Computed values

| crystal | system | method | remark | initial-state oxygen 1s core-electron binding energy minus its mean value in the film without defects [eV] | initial-state contribution to the O 1s binding energy shift, referenced to the same atom with no defect present [eV] |
|---|---|---|---|---|---|
| amorphous In-Ga-Zn-O (In:Ga:Zn = 1:3:6) | O atom (bonded to 2 In and 1 Zn; 3.96 Å from the defect) at an O vacancy holding two H (charge +2; as one H on metal and a hydroxyl; the missing O was bonded to 1 In, 1 Ga and 1 Zn; nearest metals Ga at 2.1 Å, Zn at 2.5 Å, In at 2.7 Å, Zn at 3.3 Å and Ga at 3.5 Å) | DFT-r2SCAN | not checked against measurements; a learned potential made the glass; without the cell's charged background, about 0.2 eV higher per unit of positive charge; with the core hole its sign may differ | -0.02 | 0.42 |
| amorphous In-Ga-Zn-O (In:Ga:Zn = 1:1:4) | O atom (bonded to 1 In and 4 Zn; to 4 Zn without the defect; 3.63 Å from the defect) at interstitial H (charge +1; as a hydroxyl; nearest metals In at 2.5 Å, Zn at 2.5 Å, Zn at 2.5 Å, Zn at 2.7 Å and In at 2.8 Å) | DFT-r2SCAN | not checked against measurements; a learned potential made the glass; includes a lasting rearrangement of the glass; without the cell's charged background, about 0.2 eV higher per unit of positive charge; with the core hole its sign may differ | 0.31 | 0.30 |
| amorphous In-Ga-Zn-O (In:Ga:Zn = 10:1:1) | O atom (bonded to 2 In and 1 Zn; to 3 In and 1 Zn without the defect; 2.68 Å from the defect) at interstitial H (charge -1; as a hydroxyl; nearest metals Zn at 2.5 Å, In at 2.6 Å, In at 2.6 Å, In at 3.0 Å and In at 3.3 Å) | DFT-r2SCAN | not checked against measurements; a learned potential made the glass; it may ionize in a larger cell; metals trap two of the electrons, and in HSE06 such forms are almost never as stable as charge +1; without the cell's charged background, about 0.2 eV higher per unit of positive charge; with the core hole its sign may differ | -0.45 | -0.59 |
| low-density amorphous structure of InGaZnO4 at 5.53 grams per cubic centimetre | O atom (bonded to 3 In and 1 Zn; 3.14 Å from the defect) at interstitial H (charge -1; as a hydroxyl; nearest metals Zn at 2.4 Å, Zn at 2.5 Å, Zn at 2.7 Å, In at 3.2 Å and Ga at 3.3 Å) | DFT-r2SCAN | not checked against measurements; a learned potential made the glass; it may ionize in a larger cell; metals trap two of the electrons, and in HSE06 such forms are almost never as stable as charge +1; includes a lasting rearrangement of the glass; without the cell's charged background, about 0.2 eV higher per unit of positive charge; with the core hole its sign may differ | 0.28 | 0.04 |
| amorphous In-Ga-Zn-O (In:Ga:Zn = 3:2:1) | O atom (bonded to 2 In and 1 Ga; 3.26 Å from the defect) at an O vacancy holding one H (charge +1; as H on metal; the missing O was bonded to 3 In and 1 Ga; nearest metals In at 1.9 Å, In at 2.2 Å, In at 2.6 Å, Ga at 2.7 Å and In at 3.8 Å) | DFT-r2SCAN | not checked against measurements; a learned potential made the glass; without the cell's charged background, about 0.2 eV higher per unit of positive charge; with the core hole its sign may differ | 0.45 | 0.00 |
| amorphous In-Ga-Zn-O (In:Ga:Zn = 1:1:2) | O atom (bonded to 1 Ga and 2 Zn; 3.27 Å from the defect) at interstitial H (charge +1; as a hydroxyl; nearest metals Ga at 2.4 Å, Ga at 2.6 Å, In at 2.8 Å, Zn at 3.1 Å and In at 3.3 Å) | DFT-r2SCAN | not checked against measurements; a learned potential made the glass; without the cell's charged background, about 0.2 eV higher per unit of positive charge; with the core hole its sign may differ | -0.20 | 0.08 |
| amorphous In-Ga-Zn-O (In:Ga:Zn = 4:2:3) | O atom (bonded to 1 In and 3 Zn; 2.95 Å from the defect) at an O vacancy (charge +2; the missing O was bonded to 1 In, 1 Ga and 1 Zn; nearest metals Zn at 2.2 Å, In at 2.2 Å, Ga at 2.3 Å, Zn at 3.3 Å and In at 3.4 Å) | DFT-r2SCAN | not checked against measurements; a learned potential made the glass; without the cell's charged background, about 0.2 eV higher per unit of positive charge; with the core hole its sign may differ | -0.13 | 0.02 |
| amorphous In-Ga-Zn-O (In:Ga:Zn = 1:4:1) | O atom (bonded to 2 In, 1 Ga and 1 Zn; 3.56 Å from the defect) at an O vacancy (charge 0; the missing O was bonded to 1 In and 2 Ga; nearest metals Ga at 1.3 Å, Ga at 1.6 Å, In at 2.2 Å, In at 3.4 Å and Ga at 3.4 Å) | DFT-r2SCAN | not checked against measurements; a learned potential made the glass; with the core hole its sign may differ | 0.10 | -0.13 |
| amorphous In-Ga-Zn-O (In:Ga:Zn = 1:2:1) | O atom (bonded to 3 Ga; 3.01 Å from the defect) at interstitial H (charge -1; as H on metal; nearest metals Zn at 1.7 Å, Ga at 1.9 Å, Ga at 2.5 Å, Ga at 2.8 Å and Zn at 3.1 Å) | DFT-r2SCAN | not checked against measurements; a learned potential made the glass; usually not the lowest form at this charge; includes a lasting rearrangement of the glass; without the cell's charged background, about 0.2 eV higher per unit of positive charge; with the core hole its sign may differ | 0.16 | -0.08 |
| In-Zn-O in the amorphous phase (In:Zn at. ratio 1:3) | O atom (bonded to 4 Zn; 2.46 Å from the defect) at interstitial H (charge -1; as H on metal; nearest metals Zn at 1.7 Å, Zn at 1.8 Å, Zn at 2.5 Å, Zn at 2.6 Å and Zn at 3.0 Å) | DFT-r2SCAN | not checked against measurements; a learned potential made the glass; usually not the lowest form at this charge; includes a lasting rearrangement of the glass; without the cell's charged background, about 0.2 eV higher per unit of positive charge; with the core hole its sign may differ | -0.43 | -0.05 |
| In-Ga-O in the amorphous phase (In:Ga at. ratio 1:1) | O atom (bonded to 2 In and 1 Ga; 2.76 Å from the defect) at an O vacancy holding two H (charge +2; as one H on metal and a hydroxyl; the missing O was bonded to 1 In and 2 Ga; nearest metals Ga at 1.8 Å, Ga at 1.9 Å, In at 2.4 Å, Ga at 3.4 Å and In at 3.8 Å) | DFT-r2SCAN | not checked against measurements; a learned potential made the glass; without the cell's charged background, about 0.2 eV higher per unit of positive charge; with the core hole its sign may differ | 0.16 | 0.16 |
| amorphous Ga-Zn oxide (Ga:Zn = 5:1) | O atom (bonded to 2 Ga and 1 Zn; 2.30 Å from the defect) at interstitial H (charge -1; as a hydroxyl; nearest metals Zn at 2.4 Å, Ga at 2.4 Å, Ga at 2.9 Å, Ga at 3.1 Å and Ga at 3.6 Å) | DFT-r2SCAN | not checked against measurements; a learned potential made the glass; metals trap two of the electrons, and in HSE06 such forms are almost never as stable as charge +1; includes a lasting rearrangement of the glass; without the cell's charged background, about 0.2 eV higher per unit of positive charge; with the core hole its sign may differ | 0.03 | 0.19 |
| amorphous In-Ga-Zn-O (In:Ga:Zn = 2:1:2) | O atom (bonded to 2 In, 1 Ga and 1 Zn; 3.54 Å from the defect) at an O vacancy holding two H (charge +2; as one H on metal and a hydroxyl; the missing O was bonded to 2 In and 2 Zn; nearest metals In at 2.2 Å, In at 2.6 Å, Zn at 2.7 Å, Zn at 3.0 Å and In at 3.8 Å) | DFT-r2SCAN | not checked against measurements; a learned potential made the glass; the structure isn't a minimum in HSE06; without the cell's charged background, about 0.2 eV higher per unit of positive charge; with the core hole its sign may differ | 0.17 | -0.08 |
| In-Ga-O in the amorphous phase (In:Ga at. ratio 3:1) | O atom (bonded to 2 In and 1 Ga; 3.32 Å from the defect) at an O vacancy holding one H (charge -1; as H on metal; the missing O was bonded to 3 In and 1 Ga; nearest metals Ga at 1.3 Å, In at 1.7 Å, In at 2.6 Å, In at 2.6 Å and In at 3.7 Å) | DFT-r2SCAN | not checked against measurements; a learned potential made the glass; metals trap two of the electrons, and in HSE06 such forms are almost never as stable as charge +1; without the cell's charged background, about 0.2 eV higher per unit of positive charge; with the core hole its sign may differ | -0.28 | 0.04 |
| amorphous In-Ga-Zn-O (In:Ga:Zn = 3:1:2) | O atom (bonded to 4 In; 3.15 Å from the defect) at an O vacancy holding one H (charge +1; as H on metal; the missing O was bonded to 2 In, 1 Ga and 1 Zn; nearest metals In at 2.0 Å, In at 2.2 Å, Ga at 2.3 Å, Zn at 2.9 Å and Ga at 3.3 Å) | DFT-r2SCAN | not checked against measurements; a learned potential made the glass; without the cell's charged background, about 0.2 eV higher per unit of positive charge; with the core hole its sign may differ | 0.02 | -0.32 |
| amorphous In-Ga-Zn-O (In:Ga:Zn = 5:1:3) | O atom (bonded to 2 In, 1 Ga and 1 Zn; 2.76 Å from the defect) at an O vacancy (charge +2; the missing O was bonded to 2 In and 1 Zn; nearest metals Zn at 2.2 Å, In at 2.3 Å, In at 2.7 Å, Zn at 3.2 Å and In at 3.3 Å) | DFT-r2SCAN | not checked against measurements; a learned potential made the glass; without the cell's charged background, about 0.2 eV higher per unit of positive charge; with the core hole its sign may differ | 0.22 | 0.20 |
| amorphous In-Ga-Zn oxide (In:Ga:Zn = 2:2:1) | O atom (bonded to 1 In, 2 Ga and 1 Zn; 2.36 Å from the defect) at interstitial H (charge +1; as a hydroxyl; nearest metals Ga at 2.4 Å, Zn at 2.5 Å, Ga at 2.5 Å, Ga at 2.8 Å and In at 2.9 Å) | DFT-r2SCAN | not checked against measurements; a learned potential made the glass; includes a lasting rearrangement of the glass; without the cell's charged background, about 0.2 eV higher per unit of positive charge; with the core hole its sign may differ | 0.31 | 0.20 |
| amorphous In-Ga-Zn-O (In:Ga:Zn = 1:3:2) | O atom (bonded to 2 Ga and 1 Zn; 3.65 Å from the defect) at interstitial H (charge -1; as a hydroxyl; nearest metals Ga at 2.4 Å, Ga at 2.5 Å, Ga at 2.5 Å, Ga at 2.7 Å and In at 3.3 Å) | DFT-r2SCAN | not checked against measurements; a learned potential made the glass; it may ionize in a larger cell; metals trap two of the electrons, and in HSE06 such forms are almost never as stable as charge +1; without the cell's charged background, about 0.2 eV higher per unit of positive charge; with the core hole its sign may differ | 0.08 | 0.09 |
| amorphous In-Ga-Zn oxide (In:Ga:Zn = 2:1:1) | O atom (bonded to 1 In, 1 Ga and 2 Zn; 3.88 Å from the defect) at interstitial H (charge +1; as a hydroxyl; nearest metals Zn at 2.2 Å, Ga at 2.4 Å, Zn at 2.4 Å, In at 2.6 Å and In at 2.8 Å) | DFT-r2SCAN | not checked against measurements; a learned potential made the glass; without the cell's charged background, about 0.2 eV higher per unit of positive charge; with the core hole its sign may differ | 0.39 | 0.05 |
| amorphous In-Ga-Zn-O (In:Ga:Zn = 4:1:1) | O atom (bonded to 2 In and 1 Ga; 2.77 Å from the defect) at an O vacancy (charge +2; the missing O was bonded to 3 In and 1 Zn; nearest metals Zn at 2.1 Å, In at 2.4 Å, In at 2.7 Å, In at 2.8 Å and Ga at 3.2 Å) | DFT-r2SCAN | not checked against measurements; a learned potential made the glass; includes a lasting rearrangement of the glass; without the cell's charged background, about 0.2 eV higher per unit of positive charge; with the core hole its sign may differ | 0.11 | 0.38 |
| amorphous In-Ga-Zn-O (In:Ga:Zn = 2:1:3) | O atom (bonded to 1 In, 1 Ga and 1 Zn; 2.57 Å from the defect) at interstitial H (charge -1; as H on metal; nearest metals Ga at 1.7 Å, Zn at 2.0 Å, Zn at 2.4 Å, Zn at 2.8 Å and Zn at 3.2 Å) | DFT-r2SCAN | not checked against measurements; a learned potential made the glass; usually not the lowest form at this charge; without the cell's charged background, about 0.2 eV higher per unit of positive charge; with the core hole its sign may differ | -0.61 | -0.36 |
| amorphous In-Ga-Zn-O (In:Ga:Zn = 3:1:1) | O atom (bonded to 2 In, 1 Ga and 1 Zn; 3.42 Å from the defect) at an O vacancy holding one H (charge +1; as H on metal; the missing O was bonded to 2 In and 2 Zn; nearest metals Zn at 1.8 Å, In at 2.2 Å, Zn at 2.6 Å, In at 3.1 Å and Ga at 3.1 Å) | DFT-r2SCAN | not checked against measurements; a learned potential made the glass; without the cell's charged background, about 0.2 eV higher per unit of positive charge; with the core hole its sign may differ | 0.27 | 0.07 |
| amorphous Ga2O3 | O atom (bonded to 3 Ga; 3.56 Å from the defect) (the lower in shift of 2 such) at an O vacancy holding two H (charge 0; as two H on metals; the missing O was bonded to 3 Ga; nearest metals Ga at 1.8 Å, Ga at 1.8 Å, Ga at 2.5 Å, Ga at 3.1 Å and Ga at 3.5 Å) | DFT-r2SCAN | not checked against measurements; a learned potential made the glass; with the core hole its sign may differ | -0.62 | 0.01 |
| In-Zn-O in the amorphous phase (In:Zn at. ratio 1:5) | O atom (bonded to 4 Zn; 2.89 Å from the defect) at an O vacancy (charge +2; the missing O was bonded to 2 In and 2 Zn; nearest metals In at 1.8 Å, Zn at 2.2 Å, Zn at 2.5 Å, In at 2.9 Å and Zn at 3.2 Å) | DFT-r2SCAN | not checked against measurements; a learned potential made the glass; without the cell's charged background, about 0.2 eV higher per unit of positive charge; with the core hole its sign may differ | 0.35 | 0.25 |